Zn3Ag4La2 (Fmmm) | r2SCAN | La 5d PDOS per atom integrated over occupied states: 2.8 | La 5d-band center vs. EF (occupied states): -1.98 eV | La 4f PDOS per atom integrated over occupied states: 0.1 | La 4f-band center vs. EF (occupied states): -2.11 eV | Ag 4d PDOS per atom integrated over occupied states: 9.8 | Ag 4d-band center vs. EF (occupied states): -5.05 eV
K3BiZn2O6 (C2/m) | HSE06 | calculated Eg^dir: 3.05 eV | calculated SOC-corrected band gap: 2.93 eV | calculated spin-orbit-corrected direct band-gap energy: 3.08 eV
Ru3MoZr4 (P4/mmm) | r2SCAN | Zr 4d partial density of states at the Fermi level per eV per Zr atom: 0.32 | Mo 4d partial density of states at the Fermi level per eV per Mo atom: 1.37 | Ru 4d partial density of states at the Fermi level per eV per Ru atom: 0.28
Ga3InPd4Sr2 (P-4m2) | r2SCAN | average atomic basin volume of strontium from Bader analysis: 18.7 Å3 | average atomic basin volume of palladium from Bader analysis: 23.8 Å3 | average atomic basin volume of indium from Bader analysis: 21.5 Å3 | average atomic basin volume of gallium from Bader analysis: 17.7 Å3
Bi2Ag3K2Fr (R-3m) | r2SCAN shifted to the HSE06 gap + spin-orbit coupling | RI (long-wavelength limit): 3.11 | electronic dielectric constant: 9.69 | refractive index at 589 nm: 4.17 | Δn (long-wavelength limit): 0.124 | birefringence Δn at 589 nm: 0.370 | E_onset (direct absorption, α = 1/μm): 1.20 eV
NpRh2Ge2 (I4/mmm) | r2SCAN | calculated band gap: 0.0 eV
AuMg3Y4 (P4/mmm) | r2SCAN | absorptive part of the interband relative permittivity at 0.5 eV: 48 | absorptive part of the interband relative permittivity at 0.75 eV: 32 | absorptive part of the interband relative permittivity at 1 eV: 24 | absorptive part of the interband relative permittivity at 1.25 eV: 20 | absorptive part of the interband relative permittivity at 1.5 eV: 18 | absorptive part of the interband relative permittivity at 2 eV: 15
Pd2FeV (P4/mmm) | r2SCAN | shortest Fe–Pd bond length: 2.70 Å | shortest V–Pd bond length: 2.70 Å
CoSO4F (P-1) | r2SCAN+U | antiferromagnetic-to-paramagnetic transition temperature: 125 K | mean-field estimate of the ordering temperature: 237 K | Curie–Weiss θ: -241 K | magnon bandwidth W: 31 meV | maximum spin wave speed c_max: 15 km s⁻¹ | lowest spin-wave speed c_min: 6.5 km s⁻¹
TlRbCl3 (R-3) | r2SCAN+rVV10 | electron eff. mass (ab plane): 0.50 m₀ | me*[001]: 0.85 m₀
Y3Co2In3 (C2/m) | r2SCAN | Y 4d PDOS per atom integrated over occupied states: 2.1 | Y 4d-band center vs. EF (occupied states): -2.02 eV | Co 3d PDOS per atom integrated over occupied states: 7.8 | Co 3d-band center vs. EF (occupied states): -2.29 eV | In 5s PDOS per atom integrated over occupied states: 1.2 | In 5s-band center vs. EF (occupied states): -6.01 eV
CoYSr2O6 (I4/mmm) | HSE06 | largest sphere-integrated Co moment magnitude: 1.76 Bohr magnetons | largest sphere-integrated O moment magnitude: 0.10 Bohr magnetons